{"compound": "BaIrNiP2", "space_group": "I-4m2", "method": "r2SCAN meta-GGA", "mean atomic volume [Å^3/atom]": 19}
{"compound": "AgAuSe", "space_group": "P21", "method": "r²SCAN+rVV10", "incompressibility [GPa]": 38}
{"compound": "Pt8CuGa2", "space_group": "C2/m", "method": "r2SCAN meta-GGA", "Ga NQCC (absolute value) [MHz]": 22.4, "highest NQR transition frequency for Ga [MHz]": 11.4}
{"compound": "CaMgIrGe2", "space_group": "I-4m2", "system": "193Ir Mössbauer spectrum", "method": "r2SCAN meta-GGA", "Ir IS vs. Ir metal [mm/s]": -0.31}